Compound & Symmetry & System & Functional & Remark & Result & experimental value \\
\hline
MnTe2 & Pa-3 & (001) surface, 12.6 Å film & GGA-PBEsol & - & net magnetic moment μ 0.69 μ_B/atom & - \\
ScAlO$_{3}$ (scandium orthoaluminate) & R3c & zirconium substituting for scandium, doped with 25% zirconium & MS2 & - & total spin moment m$_{s}$ of the cell 1 μ_B; largest atomic spin magnetic moment 0.516 μ_B & - \\
In3GaP3Sb & Pm & neutral In interstitial, 32-atom cell & revTPSS & - & calculated HOMO-LUMO gap 0.000 eV & - \\
Pb$_{3}$S$_{2}$Se (10$\bar{1}$0) & P$\bar{3}$m1 & 3.7 Å thick film & GGA-PBEsol & - & EA 3.66 eV & - \\
NiP2O6 & C2/c & neutral Ni vacancy (site 2 of 2), 36-atom cell & GGA-PBEsol & - & total spin moment m$_{s}$ of the cell 5.999 μ_B; largest atomic spin magnetic moment 1.805 μ_B & - \\
RuNiAl$_{4}$ & R$\bar{3}$m & - & GGA-PBEsol & - & ΔH$_{f}$ -0.34 eV/atom & - \\
cubic spinel zinc indate & - & - & GGA-PBE & - & calculated largest spacing between adjacent energy levels near the Fermi level 1.394 eV; calculated HOMO-LUMO gap 1.394 eV & - \\
Ti$_{3}$AlC & R$\bar{3}$m & boron substituting for carbon, 1 out of 7 & GGA-PBEsol & - & average DOS within approximately ±0.4 eV of the Fermi level 0.627 states/eV per atom & - \\
HfZrTiN$_{3}$ & Imm2 & neutral vacancy on the zirconium sublattice, relative to the pure elements, supercell of 30 atoms & GGA-PBE & doubtful: it includes the strain energy of another functional's geometry & energy of formation 2.36 eV & - \\
GeBi$_{2}$Te$_{4}$ & R$\bar{3}$m & nanosheet, thickness of 2 layers & DFT-LDA & - & EA 4.53 eV & - \\
CdGePAs & R3m & (11-20) surface, 4.1 Å film & r2SCAN meta-GGA & - & IP 5.63 eV & - \\
B$_{3}$AlN$_{4}$ (11$\bar{2}$0) & P3m1 & 4.0 Å thick film & HSE06@PBE & - & calculated electronic band gap 3.01 eV & - \\
ZnGeN$_{2}$ (zinc germanium dinitride) & R3m & neutral germanium-on-zinc antisite, simulation box of 28 atoms & WC & - & calculated HOMO-LUMO gap 0.000 eV & - \\
rock-salt indium mononitride & Fm$\bar{3}$m & oxygen substituting for nitrogen, 1 out of 16 & GGA-PBEsol & - & average DOS within approximately ±0.4 eV of the Fermi level 0.053 states/eV per atom & - \\
niningerite (magnesium monosulfide) & - & (001) slab, 15.7 Å thick film & GGA-PBE & - & nearest-neighbor distance averaged over all atoms 2.576 Å; film thickness t from the outermost nuclear positions 13.22 Å; minimum interatomic distance 2.510 Å & - \\
TiTaGe2 & Amm2 & - & PET-OMat-S (machine-learned potential) & doubtful & VRH shear modulus G 38.40 GPa; isotropic Young's modulus in the Voigt–Reuss–Hill (VRH) scheme 105.5 GPa; Hill-averaged Poisson ratio 0.373; aggregate compressional wave velocity V$_{P}$ 4.526 km/s; polycrystalline shear wave velocity 2.035 km/s; θ$_{D}$ from the mean sound velocity 267.1 K & - \\
InGaTe$_{5}$ & I$\bar{4}$ & - & vdW-DF-C09 & - & volume per atom 32.2 Å³ per atom & - \\
K$_{2}$GeAs$_{2}$ & Ibam & neutral lithium in an interstitial position, relative to the pure elements, supercell of 30 atoms & revPBE+D3(BJ) & doubtful: it includes the strain energy of another functional's geometry & energy of formation -0.11 eV & - \\
wurtzite AlP & P63mc & Pb substituting for Al, 1 in 18 & GGA-PBE & doubtful & total spin moment m$_{s}$ of the cell 0.249 μ_B; largest atomic spin magnetic moment 0.040 μ_B & - \\
Ti3Co3Ge2Si & P3 & neutral Co vacancy, 27-atom cell & GGA-PBEsol & - & average DOS within approximately ±0.4 eV of the Fermi level 0.736 states/eV per atom & - \\
RbAuO$_{2}$ (100) & Cmcm & 4.7 Å thick film & GGA-PBE & - & IP 3.15 eV & - \\
diamond cubic elemental silicon (001) & - & hydrogen-terminated film, 9.5 Å thick & GGA-PBE & - & calculated lowest direct bandgap 1.320 eV & bulk Si (Fd-3m): smallest direct gap = 3.4 eV (300 K) \\
Ga4Sb3P & P-43m & - & PET-MAD-S 1.6 (machine-learned potential) & - & ΔH$_{f}$ -0.26 eV/atom & - \\
InGaTe$_{2}$ & I4/mcm & - & GGA-PBEsol & - & ΔH$_{f}$ -0.27 eV/atom & - \\